Simulation summary

revPBE predicts that the (110) surface plane of CoMnNiPd (Pmm2) (6.4 Å thick film) (remark: doubtful: it includes the strain energy of another functional's geometry) has a surface energy γ of 1.61 J/m².

PET-OMAD-S (machine-learned potential) gives the (10-10) surface of Na2ClBr (R-3m) (10.8 Å film) a surface energy γ of 0.47 J/m².

HSEsol gives a neutral O vacancy (next to 1 Mg and 3 Zn) in MgZnO2 (P3m1) (36-atom cell) a calculated widest band gap in the vicinity of the Fermi level of 3.099 eV and a calculated energy gap between occupied and unoccupied states of 3.099 eV. Experiment gives Mg0.5Zn0.5O (alloy) a band gap of 4.5 eV (film, metastable solid solution).

DFT-PBE predicts that Al4CuRh (I422) (remark: without LO-TO splitting) has an ω_max(Γ) of 339 1/cm.